Crystal; Symmetry; Method; Debye temperature derived from elastic moduli [K]
SrAg2Se2; P-3m1; DFT-HSE06; 211.4
Pd2InF8; C2/m; DFT-PBEsol; 254.8